## Si: silicon with 1 C and 1 P added, and 3 Si removed, in charge state +1, structure 3ef9c8
PBEsol results
energy from the start: -0.28 eV